Crystal & Symmetry & Theory & Result \\
\hline
AuSr$_{8}$As$_{5}$ & I$\bar{4}$ & r2SCAN+rVV10 & ΔE(VB1–VB2) 0.00 eV \\
Sr2LaAl9 & R-3m & r2SCAN & cell volume per atom 21.6 Å³ per atom \\
VCu$_{2}$KCl$_{8}$ & P$\bar{1}$ & r2SCAN+rVV10 shifted to the HSE06 gap & n(0) 2.50; electronic dielectric constant 6.26; refractive index n (λ = 589 nm) 1.86; birefringence Δn at long wavelengths 0.677; optical birefringence at 589 nm 0.544; E$_{onset}$ (direct absorption, α = 1/μm) 0.88 eV \\
trigonal thallium calcium chromium chloride (TlCaCrCl6) & P-31c, no. 163 & r2SCAN+U+rVV10 & distance between the nearest chromium and chlorine atoms 2.37 Å; distance between the nearest calcium and chlorine atoms 2.72 Å; distance between the nearest thallium and chlorine atoms 3.13 Å \\
RuCu$_{2}$Pb$_{2}$Sr$_{2}$O$_{8}$Cl & P4/mmm & HSE06 & calculated band gap E$_{g}$ 1.06 eV \\
VZrSi$_{2}$O$_{7}$ & C2 & HSE06 & calculated min. direct gap 3.09 eV \\
Sr2ScRh4Sb3 & P-4m2 & r2SCAN & density of states at the Fermi energy including spin-orbit interaction 0.47 per eV per atom \\
IrRhYGe$_{2}$ & I$\bar{4}$m2 & r2SCAN & cell volume per atom 17.5 Å³ per atom \\
Au$_{4}$Sr$_{2}$Ge$_{3}$Sb & P$\bar{4}$m2 & r2SCAN & crystallographic density D$_{x}$ 9.57 g/cm3 \\
Ti$_{3}$Zr & Pmmn & r2SCAN & imaginary part of the interband dielectric function at 3 eV 15; imaginary part of the interband dielectric function at 5 eV 8.1 \\
Ac$_{2}$SeSF$_{2}$ & P$\bar{3}$m1 & r2SCAN shifted to the HSE06 gap & n(0) 2.19; electronic dielectric constant 4.82; refractive index n (λ = 589 nm) 2.28; birefringence Δn at long wavelengths 0.047; optical birefringence at 589 nm 0.054; Abbe no. 20 \\
Sr$_{4}$F$_{9}$ & I4/mmm & r2SCAN & per-atom electron population of the occupied F(2p) states 5.7; centre of gravity of the occupied F 2p states with respect to the top of the valence band -1.13 eV \\
Ti2Ge & Pnma & r2SCAN & formation energy from the elements -0.63 eV atom⁻¹ \\
CuSrSeF & P4/nmm & r2SCAN shifted to the HSE06 gap & calculated E$_{onset}$ − E$_{g}$ 0.04 eV; E$_{onset}$ (direct absorption, α = 10/μm) 3.49 eV; 589 nm absorption coefficient due to k-conserving transitions 0.00 per μm; ideal PCE at 0.5 μm absorber thickness (direct transitions only) 11.1 % \\
AlY$_{4}$Si$_{4}$ & C2/m & r2SCAN & imaginary part of the interband dielectric function at 0.5 eV 52; imaginary part of the interband dielectric function at 0.75 eV 24; imaginary part of the interband dielectric function at 1 eV 15; imaginary part of the interband dielectric function at 1.25 eV 17; imaginary part of the interband dielectric function at 1.5 eV 17; imaginary part of the interband dielectric function at 2 eV 18 \\
Na$_{6}$Si$_{2}$S$_{7}$ & C2/c & r2SCAN & electron effective mass 0.37 m_0 \\
Ir$_{2}$Sc$_{3}$Y & Pmc2$_{1}$ & r2SCAN & per-atom electron population of the occupied Y(4d) states 2.1; centre of gravity of the occupied Y 4d states with respect to the Fermi energy -2.30 eV; per-atom electron population of the occupied Sc(3d) states 1.8; centre of gravity of the occupied Sc 3d states with respect to the Fermi energy -2.14 eV; per-atom electron population of the occupied Ir(5d) states 8.2; centre of gravity of the occupied Ir 5d states with respect to the Fermi energy -2.84 eV \\
RhFe$_{3}$Nb$_{2}$ & P6$_{3}$/mmc & r2SCAN & absorption cross section per unit volume of a small sphere in water from 400 to 700 nm 11 μm²/μm³; absorption cross section per unit volume of a small sphere in water from 700 to 1350 nm 3.5 μm²/μm³ \\
AuPtAgO$_{4}$ & Imma & r2SCAN & imaginary part of the interband dielectric function at 0.5 eV 7.3; imaginary part of the interband dielectric function at 0.75 eV 6.2; imaginary part of the interband dielectric function at 1 eV 4.6; imaginary part of the interband dielectric function at 1.25 eV 3.8; imaginary part of the interband dielectric function at 1.5 eV 6.7; imaginary part of the interband dielectric function at 2 eV 4.4 \\
GaRhRuTa & I$\bar{4}$m2 & r2SCAN & per-atom electron population of the occupied Ga(4s) states 1.1; centre of gravity of the occupied Ga 4s states with respect to the Fermi energy -7.79 eV; per-atom electron population of the occupied Ga(4p) states 2.3; centre of gravity of the occupied Ga 4p states with respect to the Fermi energy -4.13 eV \\
Cs$_{3}$BS$_{3}$ & P2$_{1}$/c & r2SCAN + spin-orbit coupling & SOC-induced valence-band spin splitting 0.00 meV; linear-in-k valence-band spin-splitting parameter 0.00 eV Å; energy separation of the spin-split conduction bands 0.00 meV; conduction-band spin-splitting constant α 0.00 eV Å \\
TlSrZnBr5 & C2/c & r2SCAN+rVV10 & centre of gravity of the occupied Br 4p states with respect to the top of the valence band -1.25 eV \\
Al$_{3}$AuTa$_{2}$ & P6$_{3}$/mmc & r2SCAN & mean Bader effective charge Q$_{B}$ of Ta 0.37 e; mean Bader effective charge Q$_{B}$ of Au -3.18 e \\
Al$_{2}$Cs$_{2}$Si$_{3}$O$_{10}$ & Fdd2 & r2SCAN & mean Cs Bader volume 37.2 Å3; mean Al Bader volume 3.5 Å3; mean Si Bader volume 2.7 Å3; mean O Bader volume 18.2 Å3 \\